Simulation summary

AlN, vacancy–Sn defect pair ($\mathrm{Vac_{Al}}$–$\mathrm{Sn_{Al}}$), in the lowest-energy configuration along its migration path by PBEsol (remark: a rival form or path lies close; not checked against measurements) => algebraically smallest eigenvalue of P$_{ij}$, the elastic dipole tensor, in the -2 charge state with E$_F$ at the valence-band edge (positive if the crystal expands) -2.3 eV, elastic dipole tensor, middle principal component, q = -2, E$_F$ at VBM, positive if the defect expands the lattice 24.4 eV, most positive principal value of the elastic dipole tensor for charge state -2, Fermi level pinned at the VBM (positive for an expansive defect) 24.5 eV
GaN, vacancy–B defect pair ($\mathrm{Vac_{N}}$–$\mathrm{B_{Ga}}$), energetically preferred configuration in each charge state by DD-r2SCAN (remark: not checked against measurements) => algebraically smallest eigenvalue of P$_{ij}$, the elastic dipole tensor, in the +1 charge state with E$_F$ at the valence-band edge (positive if the crystal expands) -20.9 eV, elastic dipole tensor, middle principal component, q = +1, E$_F$ at VBM, positive if the defect expands the lattice -20.9 eV, most positive principal value of the elastic dipole tensor for charge state +1, Fermi level pinned at the VBM (positive for an expansive defect) -3.6 eV